First-principles data

We ran HSE06 on a Ge dangling bond back-bonded to three Ge atoms near the SiO2/Ge(001) interface (in the germanium, 1.0 Å away from interface 2) (remark: one site in one model; one charge is only metastable; this method failed its lab check on Si and SiC) and found that its vertical CTL (+1 → 0) referenced to the Ge VBM is -0.09 eV, its ionic relaxation energy in charge state 0 after a vertical transition from charge state +1 is 0.36 eV and its total mass-weighted displacement, +1/0 is 4.5 amu^½ Å.
We ran HSE06 on a Ge dangling bond back-bonded to three Ge atoms near the GeO2/Ge(110) interface (in the germanium, 0.7 Å away from interface 2) (remark: one site in one model; this method failed its lab check on Si and SiC) and found that its vertical CTL (0 → -1) referenced to the Ge VBM is 0.57 eV, its ionic relaxation energy in charge state -1 after a vertical transition from charge state 0 is 0.42 eV, its vertical CTL (-1 → 0) referenced to the Ge VBM is -0.18 eV, its ionic relaxation energy in charge state 0 after a vertical transition from charge state -1 is 0.33 eV and its total mass-weighted displacement, 0/-1 is 4.8 amu^½ Å.
We ran HSE06 on interstitial H near the HfO2/Ge(001) interface (0.2 Å into the Ge from interface 1, the upper (001) face of Ge against HfO2, bonded to 1 O at charge +1, bonded to 1 O at charge -1) (remark: one site in one model; one charge is only metastable; its rebonding leaves an atom further out short of a bond; the H stays a proton, with its electrons on the stack's own atoms; this method missed its lab check; includes rebonding) and found that its vertical CTL (0 → -1) referenced to the Ge VBM is 0.63 eV, its ionic relaxation energy in charge state -1 after a vertical transition from charge state 0 is 1.55 eV, its vertical CTL (-1 → 0) referenced to the Ge VBM is -0.20 eV and its total mass-weighted displacement, 0/-1 is 15.3 amu^½ Å.